DFT results

With DFT-r2SCAN, we obtain for Pd6Pt2Sn (C2/m) a mean atomic volume of 15.4 Å³ per atom.

Calculations on Cu₅RuBr₁₂ (C2/m) with r2SCAN+U+rVV10 yield a Cu–Br nearest-neighbor distance of 2.45 Å and a Ru–Br nearest-neighbor distance of 2.50 Å.

With DFT-r2SCAN, we obtain for BaRhAl11 (C2/m) an average Bader volume of Ba of 24.2 Å^3, an average Bader volume of Rh of 30.4 Å^3 and an average Bader volume of Al of 16.2 Å^3.

Calculations on TiW₅ (Cmmm) with DFT-r2SCAN yield a Ti-3d N(E_F) per eV per Ti atom of 0.60 and a W-5d N(E_F) per eV per W atom of 0.36.

With DFT-r2SCAN, we obtain for PrZn2Al2 (I4/mmm) (remark: 4f levels left out) a calculated band gap E_g of 0.00 eV.

With DFT-r2SCAN, we obtain for CuMgF₅ (C2/c) a K_0 of 90 GPa.

Calculations on Ca3AlO (Pm-3m) with DFT-r2SCAN yield a magnetization of 0.054 T and a spin polarization ratio at the Fermi level of 1 %.

With DFT-r2SCAN, we obtain for Ag₃Zn₂Ga₄ (P3m1) an average partial charge on silver by Bader partitioning of -0.15 e, an average partial charge on zinc by Bader partitioning of 0.15 e and an average partial charge on gallium by Bader partitioning of 0.04 e.

Calculations on LiPb₂YTe₄ (P2/m) with r2SCAN+rVV10 shifted to the HSE06 gap yield a refractive index at 51° from [001] at a wavelength of 589 nm of 4.13, a refractive index along the b axis at 589 nm of 4.15 and a n(589 nm) at 32° from the a axis of 4.25.

Calculations on Np3S5 (Pnma) with DFT-r2SCAN yield a total spin magnetic moment with spin-orbit coupling of 10.61 μB per formula unit.

With DFT-r2SCAN, we obtain for Li₂YIn (Fm3̄m) a L* value of 73, an a* coordinate in CIELAB color space of -2, a CIELAB b* of -2 and a CIELAB chroma C* of 3.

With DFT-r2SCAN, we obtain for MgPd₅Te (P4/mmm) a N(E_F) with SOC of 0.31 per eV per atom.